Computed values

amorphous-phase InGaZnO4, Zn atom (with a share of the trapped electrons; neighbours O at 1.96, 1.98 and 2.18 Å; nearest metal In at 2.78 Å; 4.15 Å from the defect) at interstitial H (charge -1; as a hydroxyl; nearest metals Zn at 2.4 Å, Ga at 2.5 Å, Ga at 2.7 Å, Zn at 2.9 Å and Zn at 2.9 Å) by HSE06 ΔSCF on r2SCAN geometries (remark: not checked against measurements; a learned potential made the glass; it may ionize in a larger cell; metals trap two of the electrons, and in HSE06 such forms are almost never as stable as charge +1; without the cell's charged background, about 0.2 eV higher per unit of positive charge) → ΔEB(Zn 2p) with respect to the pristine-film Zn average -0.54 eV